{"formula": "ScNiAl2", "case": "(001) thin film, thickness ~13 Å, Sn replacing the outermost Al atoms", "xc": "r2SCAN meta-GGA", "remark": "doubtful: the average over energy may be far from the value at the Fermi level itself, and can even change the other way", "density of states N(E) averaged over approximately EF ± 0.2 eV [states/eV per atom]": 0.693}
{"formula": "tetragonal Hf5Te4(110) surface", "sg": "I4/m", "case": "film 15.0 angstroms in thickness", "xc": "HSE06 hybrid DFT", "density of states N(E) averaged over approximately EF ± 0.2 eV [states/eV per atom]": 0.410}